First-principles data

InAl$_2$(11$\bar{2}$0) slab in P$\bar{3}$m1, no. 164, film 4.5 angstroms in thickness / DFT (LDA) (remark: doubtful) / DOS within ~0.2 eV of E$_F$ 0.540 states/eV per atom